hexagonal YRh3B2 [P6/mmm] | GGA-PBEsol | calculated band gap 0.00 eV
monoclinic MgZn3Hf4N8 [C2] | GGA-PBEsol | electron effective mass 0.63 m_e
kesterite Cu2ZnSnSe4 | SCAN0 | calculated smallest direct gap 1.512 eV [experiment: band gap 1.0 eV (direct)]
trigonal MnFe [P-3m1] | r²SCAN | volume 10.2 Å³/atom
InAlPBi [P3m1] | SevenNet-l3i5 (machine-learned potential) | volume 30.2 Å³/atom
orthorhombic Co3PtCu2 [Amm2], lattice parameters set to Co3NiCu2 values | HSE | density of states within about 0.2 eV of the Fermi level 0.325 states/eV per atom | spin polarisation near the Fermi level -47.58 % | largest spin moment on one atom 2.163 μB
TiMoNiRu5 [Pmm2] | PET-OMat-S (machine-learned potential) | formation energy -0.09 eV/atom
orthorhombic InB3N3P [Imm2] | r2SCAN+D3(BJ) | density of states within about 0.2 eV of the Fermi level 0.263 states/eV per atom
La2Ir3CuAl4 [P-4m2] | PET-OMat-S (machine-learned potential) | formation energy -0.75 eV/atom
trigonal Ca3Mg6Sb2PAs3 [P31m] | BEEF-vdW | hole mass (harmonic mean over directions) 0.264 m_e
cubic KTaO3 [Pm-3m], +1% (110) biaxial strain, out-of-plane dimension fixed | r²SCAN | energy relative to the unstrained cell 3.564 meV/atom | mean in-plane stress, positive in tension 4.809 GPa
β-cristobalite SiO2 [I-42d], +2.4% (100) biaxial strain, out-of-plane dimension fixed | GLLB-SC | electron effective mass 0.61 m_e [experiment: SiO2 (amorphous): electron mass 0.5 m_e (film, tunnelling effective mass, thermally grown thin oxide, Fowler-Nordheim tunnelling)]
cinnabar (HgS) [P3221], +1.5% shear strain between [1-100] and [11-20] | vdW-DF | electron effective mass 0.44 m_e [experiment: unstrained HgS (zinc blende, F-43m): electron mass 0.05 m_e]
Pb3Au2Zn2P4 [P-3m1], +2.4% shear strain between [11-20] and [0001] | HSE | density of states within about 0.4 eV of the Fermi level 0.145 states/eV per atom
monoclinic Sc2SSeTe [Pm] | r2SCAN+D3(BJ) | volume 24.8 Å³/atom
orthorhombic MoRuCo [Amm2] | r²SCAN | density of states within about 0.2 eV of the Fermi level 0.925 states/eV per atom